Q: What does r²SCAN give for NbMnNiIr (Pmmm)?
A: The electronic density of states N(E_F) with SO coupling is 0.60 per eV per atom and the cohesive energy E_c including the spin-orbit interaction is 5.50 eV per atom.

Task: estimate the r2SCAN+rVV10 result for Tl2RbAsBr6 (R-3).
Answer: E_f -0.93 eV per atom

Q: What does r2SCAN+rVV10 shifted to the HSE06 gap give for C6H6N2O3 (P-1)?
A: The refractive index for 589 nm light polarised at an angle of 35° to the b-axis is 1.48, the RI at 589 nm (vibration direction 27° from a) is 1.79 and the n(589 nm) at 62° from c is 1.97.

Task: estimate the r²SCAN result for CaReO4 (Pbcn).
Answer: magnitude of the Re quadrupole coupling constant 476 MHz and highest Re NQR frequency 126 MHz